Calculated properties

According to HSE06, Hf6CN [P312] (remark: doubtful: it includes the strain energy of another functional's geometry) has an energy of mixing from Hf3N and Hf3C in the P6322 structure of -2.141 meV/atom.